Formula  Symmetry  Case  Method  Remark  Principal ²⁷Al hyperfine coupling of smallest magnitude [MHz]  Intermediate-magnitude principal value of the ²⁷Al hyperfine tensor [MHz]  ²⁷Al principal hyperfine constant Aii (largest in magnitude) [MHz]
α-Al2O3  R-3c  C on Al's site next to Zn on Al's site, charge -1, spin 1/2, about C1 symmetry, nucleus: Al with 6 O at 1.75 to 2.12 Å, 3.09 Å from the atom with the most spin  HSE06  the isotropic part lacks core polarization  15.0  15.3  19.7
wurtzite AlN  -  Sc at the Al position neighboring interstitial N, charge +2, spin 1/2, about Cs symmetry, nucleus: Al with 4 N at 1.85 to 1.95 Å, 4.49 Å from the atom with the most spin, mean of 2 alike  HSE06  the isotropic part lacks core polarization  1.84  1.97  3.44